{"formula": "Lu5Ir2", "sg": "C2/c", "case": "(001) surface, 7.0 Å film", "xc": "r²SCAN", "surface energy γ [J/m^2]": 1.39}
{"formula": "Pd7Cu4Ga", "sg": "P-3m1", "xc": "PET-OMAD-S (machine-learned potential)", "remark": "without LO-TO splitting", "highest-frequency Γ mode without LO–TO splitting [1/cm]": 243}
{"formula": "Sc₃PdCu₈", "sg": "P3m1", "case": "neutral V_{Sc} center (next to 12 Cu, 3 Pd and 1 Sc), supercell size: 36 atoms", "xc": "GGA-PBEsol", "DOS near EF (about ±0.4 eV) [states/eV per atom]": 0.610}
{"formula": "Pd₄Ag", "sg": "R3̄m", "case": "neutral V_{Pd} center (next to 3 Ag and 9 Pd), supercell of 35 atoms, under palladium-rich conditions", "xc": "GGA-PBEsol", "defect formation energy [eV]": 1.47}
{"formula": "Pd₂Te", "sg": "I4/mmm", "xc": "PBEsol+DMFT", "maximum PM-phase persistent d-shell moment [μB]": 0.014, "instantaneous d-shell moment (maximum over sites) [μB]": 0.670, "quasiparticle mass renormalization": 1.036}
{"formula": "Ca₃Au₂Ga₇", "sg": "C2/m", "case": "Sc_{Ca} center (16-fold site), 1/9 substitution", "xc": "SevenNet-0 (machine-learned potential)", "substitutional energy [eV]": 0.14}
{"formula": "ordered In₀.₄Ga₀.₆P₀.₈As₀.₂(010) surface", "sg": "Cm", "case": "8.0 Å thick layer", "xc": "MS-PBEl", "remark": "doubtful: it includes the strain energy of another functional's geometry", "surface energy γ [J/m^2]": 0.58}
{"formula": "η-UO₃(100) surface", "case": "13.0 Å thick layer", "xc": "HSE", "calculated energy gap [eV]": 3.68, "experiment": "bulk UO3 (phase not stated): band gap = 2.3 eV"}
{"formula": "SnSi4C", "sg": "Imm2", "xc": "PET-MAD-S 1.6 (machine-learned potential)", "formation enthalpy [eV atom⁻¹]": 0.34}
{"formula": "IrRh₂Al₃", "sg": "P4/mmm", "case": "neutral V_{Ir} center, supercell size: 24 atoms", "xc": "HSE", "DOS near EF (about ±0.4 eV) [states/eV per atom]": 0.228}
{"formula": "TiFeP", "sg": "P6̄2m", "xc": "PBEsol+DMFT", "maximum PM-phase persistent d-shell moment [μB]": 0.398, "instantaneous d-shell moment (maximum over sites) [μB]": 1.739, "quasiparticle mass renormalization": 1.391}
{"formula": "SrIrGaO6", "sg": "P312", "case": "(11-20) surface, 7.7 Å film", "xc": "DFT-LDA", "work function Φ [eV]": 6.04}
{"formula": "VRuNiGa(100) surface", "sg": "I4̄m2", "case": "5.7 Å thick layer", "xc": "r²SCAN+rVV10", "calculated energy gap [eV]": 0.00}
{"formula": "Y₃CuO₆", "sg": "P1̄", "case": "Lu_{Y} center (6-fold site), 1/9 substitution", "xc": "vdW-DF2", "remark": "doubtful: it includes the strain energy of another functional's geometry", "substitutional energy [eV]": 0.26}
{"formula": "ordered HfTaTe₀.₅Se₀.₅", "sg": "Imma", "xc": "r²SCAN-L", "DOS near EF (about ±0.4 eV) [states/eV per atom]": 0.584}
{"formula": "MnAlSi(110) surface", "sg": "I4mm", "case": "8.5 Å thick layer", "xc": "GGA-PBEsol", "work function Φ [eV]": 4.50}
{"formula": "TaRh2", "sg": "Cmmm", "case": "(010) surface, 17.9 Å film", "xc": "DFT-LDA", "remark": "doubtful: it includes the strain energy of another functional's geometry", "surface energy γ [J/m^2]": 3.09}
{"formula": "CuInSn2", "sg": "P4/mmm", "case": "(110) surface, 6.8 Å film", "xc": "HSEsol", "remark": "doubtful: it includes the strain energy of another functional's geometry", "surface energy γ [J/m^2]": 0.40}
{"formula": "Hf2ZrC3", "sg": "I4/mmm", "case": "(110) surface, 6.9 Å film", "xc": "DFT-LDA", "DOS near EF (about ±0.2 eV) [states/eV per atom]": 0.184}
{"formula": "Sr₂SnSbP", "sg": "Cm", "xc": "DFT-LDA", "remark": "doubtful: it includes the strain energy of another functional's geometry", "Sr₂SnSb₂–Sr₂SnP₂ mixing energy (Cmc21 endmembers as reference) [meV/atom]": 26.61}
{"formula": "Mo₅RuAl₂", "sg": "P4̄m2", "case": "neutral Al_{Ru} center, 32-atom supercell, elemental reference states", "xc": "HSE", "remark": "doubtful: it includes the strain energy of another functional's geometry", "defect formation energy [eV]": 0.80}
{"formula": "BaSrIn", "case": "(110) film, about 14 Å thick, with Ca for the outermost Ba", "xc": "HSE", "calculated energy gap [eV]": 0.00}
{"formula": "ordered Mg₀.₅Cd₀.₅S₀.₂₅Te₀.₇₅", "sg": "C2", "xc": "DFT-LDA", "calculated largest gap near EF [eV]": 1.175, "calculated energy separation between the highest filled and lowest empty states [eV]": 1.175}
{"formula": "Sc₄C₃", "sg": "I4̄3d", "case": "Rh_{Sc} center, 1/16 substitution", "xc": "GGA-PBEsol", "substitutional energy [eV]": 2.04}
{"formula": "Sn2Sb2Te5", "sg": "P-3m1", "xc": "HSE", "calculated largest gap near EF [eV]": 0.528, "calculated energy separation between the highest filled and lowest empty states [eV]": 0.528}
{"formula": "BaCuBi(112̄0) surface", "sg": "P6̄m2", "case": "6.9 Å thick layer", "xc": "HISS", "E_vac − E_VBM [eV]": 3.55}
{"formula": "Rb₂CaSn₂Se₄(010) surface", "sg": "C2/m", "case": "8.3 Å thick layer", "xc": "BEEF-vdW", "E_vac − E_VBM [eV]": 4.39}
{"formula": "post-perovskite MgGeO₃", "case": "In_{Ge} center, In doping level: 8.33%", "xc": "WC", "total magnetization of the cell [μB]": 0.998, "maximum spin magnetic moment on a single atom [μB]": 0.084}
{"formula": "Cs₃SnPSe₇", "sg": "P1̄", "xc": "GGA-PBEsol", "unit-cell edge length a [Å]": 7.421, "cell parameter along the b axis [Å]": 9.865, "unit-cell edge length c [Å]": 12.19}
{"formula": "Sr₂Cu₂Zn(100) surface", "sg": "Immm", "case": "6.3 Å thick layer", "xc": "HISS", "calculated energy gap [eV]": 0.00}
{"formula": "Sr₂NiGe", "sg": "R3m", "xc": "DFT-LDA", "calculated energy gap [eV]": 0.00}
{"formula": "NbMoSe₄", "case": "neutral V_{Nb} center in a sheet, supercell size: 36 atoms", "xc": "rMS-RPBEl", "work function Φ [eV]": 5.12}